[rev-vdW-DF2] single F-for-Si substitution 2.3 Å deep in the Mo/Si-terminated (110) slab of tetragonal MoSi₂: height of F above the clean surface's top atoms = -1.98 Å, displacement of F from the lattice site = 0.48 Å, distance from F to the nearest Mo = 2.26 Å, distance from F to the nearest Si = 2.56 Å, Bader charge of F = -0.77 e, largest displacement of a host atom = 0.44 Å